Simulation summary

Crystal  Space group  System  Method  Result
Al4Ga2P5As  No. 8  (001) in-plane biaxial strain of +3%  HSE06@PBE  calculated lowest direct band-gap energy E_dir 2.436 eV
AgCu  P4/mmm  -1.5% uniaxial strain along [110]  WC  calculated band-gap energy 0.0 eV
NdSb2O4Cl  No. 123  -  GGA-PBEsol  magnetic moment per atom 0.4 μB/atom
HfVPb3S10  P3m1  -  r²SCAN+D3(BJ)  mean atomic volume 23 Å³/atom
V2NbTiN4  No. 123  in the ZrNbV2N4 lattice  r²SCAN  calculated band-gap energy 0.0 eV
ordered InP0.875As0.125  No. 42  -  PBEsol+D3  calculated lowest direct band-gap energy E_dir 0.370 eV
NaBrF6  R-3m  -  PET-MAD-S 1.6 (machine-learned potential)  mean atomic volume 13 Å³/atom
AuSbO2  R-3m  on the lattice of InSbO2  AM05  calculated band-gap energy 0.0 eV